DFT results

formula & case & method & remark & minimum E_seg with respect to an equivalent bulk RuAl site (negative if bound) [eV] \\
\hline
Σ7(321)[-111] symmetric tilt GB of CsCl-type RuAl with Co replacing Ru & solute coverage 1.0 atoms/nm² & RPBE & not checked against measurements & -0.30 \\